First-principles data

crystal  space group  system  theory  remark  result
Co2Mn13  C2/m  at 5 GPa  GGA-PBEsol  doubtful  length of lattice vector a 10.35 Å; unit-cell parameter b 3.436 Å; unit-cell parameter c 8.798 Å; volumetric mass density 9.011 g/cm^3; average nearest-neighbor distance 2.398 Å; min. Co–1NN distance 2.406 Å
Zn3FeO4  Amm2  FM configuration  GGA-PBEsol  -  length of lattice vector a 3.152 Å; unit-cell parameter b 6.494 Å; unit-cell parameter c 9.285 Å; volumetric mass density 5.521 g/cm^3; average nearest-neighbor distance 1.952 Å
Ag2CaLi2As2  R-3m  -  r2SCAN meta-GGA  -  length of lattice vector a 4.445 Å; unit-cell parameter c 23.07 Å; volumetric mass density 5.293 g/cm^3; average nearest-neighbor distance 2.688 Å
Sr2CdGeN  P21/m  -3% biaxial strain in the (001) plane  r2SCAN meta-GGA  -  length of lattice vector a 7.363 Å; unit-cell parameter b 3.722 Å; unit-cell parameter c 9.172 Å; volumetric mass density 5.170 g/cm^3; average nearest-neighbor distance 2.407 Å; min. Cd–1NN distance 2.155 Å
Ag6CaGe2  P4/mmm  -  r2SCAN meta-GGA  -  length of lattice vector a 4.352 Å; unit-cell parameter c 9.070 Å; volumetric mass density 8.048 g/cm^3; average nearest-neighbor distance 2.705 Å; min. Ag–1NN distance 2.617 Å; maximum distance from Ag to its first-shell neighbors 3.329 Å
CsRbIn2Br4  C2  C2 order with 100% unlike pairs  r2SCAN meta-GGA  -  length of lattice vector a 10.35 Å; unit-cell parameter b 9.361 Å; unit-cell parameter c 8.207 Å; volumetric mass density 3.922 g/cm^3; average nearest-neighbor distance 3.088 Å
InPt4  Imma  -  r2SCAN meta-GGA  -  length of lattice vector a 4.175 Å; unit-cell parameter b 5.569 Å; unit-cell parameter c 14.02 Å; volumetric mass density 18.23 g/cm^3; average nearest-neighbor distance 2.709 Å
Zn3MgO4  Pmc2_1  -  r2SCAN meta-GGA  -  length of lattice vector a 3.251 Å; unit-cell parameter b 11.24 Å; unit-cell parameter c 5.191 Å; volumetric mass density 4.981 g/cm^3; average nearest-neighbor distance 1.968 Å; min. O–1NN distance 1.957 Å